Calculated properties

Sc2ZnN [Cmcm] by r2SCAN+D3(BJ) => volume per atom 15 Å³ per atom